First-principles data

GGA-PBE gives half-Heusler TiPtGe a calculated band gap E_g of 0.86 eV.